Simulation summary

We ran LAK on r2SCAN geometries on an O atom (bonded to 3 Ga and 1 Zn; to 2 Ga and 2 Zn without the defect; 3.39 Å from the defect) at interstitial H (charge +1; as a hydroxyl; nearest metals Ga at 2.4 Å, Ga at 2.4 Å, Ga at 2.5 Å, Ga at 2.9 Å and Zn at 3.1 Å) in amorphous Ga-Zn oxide (Ga:Zn = 5:1) (remark: such values missed their lab check; a learned potential made the glass) and found that its oxygen-17 quadrupolar coupling C_Q is -3.37 MHz. When an O atom (bonded to 3 Ga at 1.81 to 1.94 Å) (the higher in coupling of 2 such) in indium gallium oxide (amorphous, 1 In per 5 Ga) (defect-free, quenched sample 3) is calculated with r2SCAN with semicore states (remark: such values missed their lab check; a learned potential made the glass), the oxygen-17 quadrupolar coupling C_Q is 6.38 MHz.